First-principles data

crystal; space group; case; theory; result
InBN2; Cm; under 12 GPa pressure; rev-vdW-DF2; "density 6.247 g/cm³; ⟨dNN⟩ 1.696 angstrom; average In-site bond length (first coordination sphere) 2.189 angstrom"
AlB2As3; P3m1; -; rVV10; "density 4.226 g/cm³; ⟨dNN⟩ 2.214 angstrom; a-axis lattice constant 3.409 angstrom; lattice parameter c 21.34 angstrom; average As-site bond length (first coordination sphere) 2.287 angstrom"